DFT results

zinc blende InP, +1% equibiaxial strain in (001); GGA-PBEsol; density: 4.748 g/cm³; mean distance to the nearest neighbour: 2.549 Å; shortest distance from P to its first shell of neighbours: 2.549 Å; longest distance from P to its first shell of neighbours: 2.549 Å; strain normal to the (001) plane: -1.128 % [experiment: unstrained InP (cubic -43m, F-43m): density = 4787 kg/m³, or 4.787 g/cm³]
defect chalcopyrite CdGa2S4 in I-4; GGA-PBE; density: 3.831 g/cm³; mean distance to the nearest neighbour: 2.346 Å; lattice constant a: 5.640 Å; lattice constant c: 10.36 Å; mean distance from the S site to its 3 nearest neighbours: 2.396 Å [experiment: density = 4.03 g/cm³ (defect chalcopyrite), a = 5.577, c = 10.08 Å (thiogallate)]
Mo2Rh in No. 225; GGA-PBE; density: 9.136 g/cm³; mean distance to the nearest neighbour: 2.591 Å; lattice constant a: 5.985 Å; mean distance from the Rh site to its 8 nearest neighbours: 2.591 Å
Ta2TiMoS8 in No. 25; r2SCAN+D3(BJ); density: 5.539 g/cm³; mean distance to the nearest neighbour: 2.434 Å; lattice constant a: 3.272 Å; lattice constant b: 12.19 Å; lattice constant c: 5.729 Å; mean distance from the Ti site to its 6 nearest neighbours: 2.436 Å
MnHfO3 in R3c; GGA-PBEsol (remark: not the ground state); density: 7.941 g/cm³; mean distance to the nearest neighbour: 2.046 Å; lattice constant a: 5.348 Å; lattice constant c: 14.26 Å; mean distance from the Hf site to its 6 nearest neighbours: 2.081 Å
TiCu in No. 166; GGA-PBEsol; density: 6.687 g/cm³; mean distance to the nearest neighbour: 2.660 Å; lattice constant a: 2.660 Å; lattice constant c: 13.55 Å; mean distance from the Ti site to its 12 nearest neighbours: 2.695 Å [experiment: TiCu (amorphous): density = 6.25 g/cm³]
hexagonal CuS; GGA-PBEsol; density: 4.822 g/cm³; mean distance to the nearest neighbour: 2.181 Å; lattice constant a: 3.751 Å; lattice constant c: 16.21 Å; mean distance from the S site to its first shell of neighbours: 2.228 Å [experiment: density = 4.6 g/cm³ (288 to 298 K), a = 3.79, c = 16.38 Å (covellite type (B18))]
W3Ta4 in No. 166; GGA-PBEsol; density: 17.56 g/cm³; mean distance to the nearest neighbour: 2.734 Å; lattice constant a: 3.027 Å; lattice constant c: 45.59 Å; mean distance from the Ta site to its 12 nearest neighbours: 2.927 Å